DFT results

We ran LDA on a bilayer of PtSSe (Se-Pt-S from the bottom) on H-MoTe2 sliding from AbA BaC to AbA CbA stacking (sites lettered from the bottom, anions in capitals, strained to a common lattice) (remark: not checked against measurements) and found that its peak interlayer shear stress (out of AbA BaC stacking) is 694 MPa.
We ran LDA on the HfSSe/HfS2 heterobilayer (HfSSe on top, ordered S-Hf-Se from the bottom) under interlayer sliding from AbC AcB to AbC BaC stacking (sites lettered from the bottom, anions in capitals, strained to a common lattice) (remark: not checked against measurements) and found that its peak interlayer shear stress (out of AbC BaC stacking) is 243 MPa.
We ran optB86b-vdW on parallel bilayer BN on the sliding pathway with initial state Ab Bc and final state Ab Ca (at +1% biaxial strain, sites lettered from the bottom, anions in capitals) (remark: not checked against measurements) and found that its peak interlayer shear stress is 282 MPa.